Compound  Symmetry  Case  Method  Remark  Result
monoclinic Ga3Al3As5Sb  Pm  V_As^0 (site 5 of 5), 24-atom supercell, elemental reference states  r2SCAN+rVV10  -  formation energy 4.09 eV
rhombohedral Ag5Sn  R32  -  SevenNet-0 (machine-learned potential)  -  ΔHf -0.02 eV atom⁻¹
monoclinic K2AgAuSeS  Cm  -  TM  -  calculated energy band gap 0.28 eV
cubic ordered LaIn0.5Ga0.5  Fm-3m  (110) facet, slab thickness = 8.1 Å  DFT-PBEsol  -  work function Φ 3.40 eV
monoclinic ordered Ga0.2Al0.8P0.8As0.2  Cm  (010) facet, slab thickness = 3.9 Å  r2SCAN+D4  -  electron affinity χ 3.65 eV
Cr2GaC MAX phase  P63/mmc  Na substituting for Cr, 1 in 16  DFT-PBEsol  doubtful: the cells may be in different spin or electronic states, so their differences needn't come from the stated change  substitutional energy 2.68 eV
orthorhombic Cs2ZnSi  Cmcm  (010) facet, slab thickness = 15.5 Å  HSE12s  doubtful: it includes the strain energy of another functional's geometry  surface formation energy 0.33 J m-2
tetragonal ordered Cs1.5Rb0.5Te  P-4m2  V_Te^0, supercell size: 24 atoms  vdW-DF-C09  -  calculated largest gap near EF 1.220 eV; calculated occupied-unoccupied gap 0.196 eV
cubic PuRh3  Pm-3m  (111) facet, slab thickness = 6.8 Å  DFT (r2SCAN)  doubtful  electronic density of states near the Fermi level (within about 0.2 eV) 2.340 states/eV per atom
orthorhombic Sr2Cu3O5  Cmmm  (100) facet, slab thickness = 5.8 Å  r2SCAN+D3(BJ)  -  surface formation energy 1.24 J m-2
triclinic ordered FeSbSe0.25S0.75  P1  -  MACE-MPA-0 (machine-learned potential)  -  shear sound speed (polycrystalline) 3.333 km s⁻¹; elastic Debye temperature θD 427.5 K
tetragonal ordered In0.2Al0.8N  I-4  (100) facet, slab thickness = 10.6 Å  DFT (LDA)  doubtful: it includes the strain energy of another functional's geometry  surface formation energy 3.67 J m-2